Calculated properties

Within r²SCAN, TiSiC2 in P3m1 ((0001) biaxial strain, ε = +1%) is found to have a volume per atom of 11.9 A^3/atom.
Within LDA, a 2D slab of AuGaSSe is found to have a lowest q = 0 optical phonon frequency ν_opt (minus sign if imaginary) of 22.43 1/cm.
Mg2Cd3O5 in Imm2 (on the lattice of Mg2Zn3O5) was studied in GGA-PBEsol (remark: doubtful), where its directionally averaged hole effective mass (harmonic mean) equals 0.680 m_e.
Mn6RuPtN2 in P4/mmm was studied in GGA-PBEsol (remark: doubtful), where its calculated bandgap energy equals 0.00 eV.